First-principles data

Substitutional barium on the zirconium site (Ba_{Zr}) in monoclinic zirconia (P2₁/c) (charge -1, spin 1/2, about C1 symmetry, nucleus: Zr with 7 O at 2.02 to 2.35 Å, 2.14 Å from the atom with the most spin) was studied in r2SCAN on HSE06 geometries (remark: this charge is never the stable one), where its e²qQ/h (⁹¹Zr) equals -25.8 MHz and its spin-up minus spin-down electron count in the atom's Voronoi cell equals 0.003 electrons.